Computed values

formula & functional & activation energy E_a [eV] & net energy change on reaction [eV] \\
\hline
CH2O leaving H(H3C)2Si-OCH2F & MP2 (Psi4) & 1.522 & 0.008 \\
COF2 exchanging with F3Si-OCF3 & r2SCAN-D4 (Psi4, basis: jun-cc-pV(Q+d)Z) & 1.460 & -0.471 \\
reaction of H3Si-OH with two HF molecules & B3LYP-D4 (Psi4) & 0.023 & -0.427 \\